{"compound": "AgRh", "space_group": "P4/mmm", "method": "DFT (PBE)", "remark": "doubtful: the cell and its end members may not have kept one structure", "energy of mixing from Rh and Ag in the Fm-3m structure [meV/atom]": 326.7}